Calculated properties

Ti2IrGe2 (C2/m), As substituting for Ge (4-fold site), 1 in 12 | HSE06 | substitution energy: 0.05 eV
ScSrPO (#26), N-for-O substitution (NO), sublattice concentration 1/8 | HSE06 | substitution energy: 5.19 eV